Simulation summary

hybrid DFT (HSE06) predicts that the (100) tetragonal Ba2InO3F surface (space group No. 129) (film thickness 4.2 Å) has a surface formation energy of 0.65 J/m².